Simulation summary

## TiNb$_4$ (C2/m), -1.6% [100] uniaxial strain
r²SCAN+rVV10 results
calculated band gap: 0.00 eV

## GeSb4Se7 (P-3m1), +1.5% uniaxial strain along [1-100]
HSE06 results
calculated band gap: 0.34 eV

## MnBPb (P2$_1$/m), up-down-up-down spin configuration
HSE12s results
calculated band gap: 0.00 eV

## sulfuric anhydride (Ama2)
MN12-SX results
calculated band gap: 7.51 eV

## LiScPdGe (F-43m)
r²SCAN results
calculated band gap: 0.70 eV

## In5As4Sb (R-3m)
HSE06 results
calculated band gap: 0.00 eV

## Sn$_4$HgSe$_5$ (I4/mmm)
r²SCAN results
calculated band gap: 0.00 eV

## boron monoselenide (P-3m1)
revM11 results
calculated band gap: 7.40 eV

## LaCoAs (I4$_1$md)
PBEsol results
calculated band gap: 0.00 eV

## TiIrO3 (R3c)
HSE06 results
calculated band gap: 0.00 eV

## Bi$_2$CN$_2$O$_2$ (P-3m1), +2.4% equibiaxial strain in (10-10), other strain components zero
HSE06 results
calculated band gap: 2.84 eV

## C$_4$H$_6$N$_4$O$_3$Se$_2$ (P-1)
HISS results
calculated band gap: 4.62 eV

## RhAl$_2$Cu$_2$ (P4/m)
PBEsol results
calculated band gap: 0.00 eV

## delafossite CuInO2 (R-3m), +4.5% shear strain between [1-100] and [11-20]
HISS results
remark: doubtful: the k-points may have missed a band edge, or a crossing of bands
calculated band gap: 2.66 eV

## RbNbCl$_6$ (C2/m), fixed RbVCl$_6$ cell
PBEsol results
calculated band gap: 1.89 eV

## krypton (P6$_3$/mmc), 8 GPa
B3PW91 results
calculated band gap: 9.60 eV
measured: Kr (solid, Fm-3m) at ambient pressure: band gap 11.7 eV

## Sr$_2$ScAuO$_6$ (Fm-3m), 6 GPa
PBEsol results
calculated band gap: 1.76 eV

## NaSbSeTe (R3m)
PBEsol results
calculated band gap: 0.78 eV

## C$_{18}$H$_4$Cl$_4$As$_4$S$_4$ (P-1), +1.5% [001] uniaxial strain
HSE12s+SOC results
calculated band gap: 1.40 eV

## TiCr$_4$Mo$_2$ (R-3m)
PBEsol results
calculated band gap: 0.00 eV

## Na$_3$TeF (Pm-3m), +1.5% equibiaxial strain in (001), other strain components zero
LMBJ results
calculated band gap: 4.51 eV

## ordered In$_{0.875}$Ga$_{0.125}$Te$_{0.375}$Se$_{0.625}$ (P3m1), +3% equibiaxial strain in (0001), other strain components zero
HSE06+D3 results
calculated band gap: 0.39 eV

## MnPtNi4 (C2/m)
PBEsol results
calculated band gap: 0.00 eV

## Pb$_2$CdNSb (P4/mmm)
OFR2 results
calculated band gap: 0.00 eV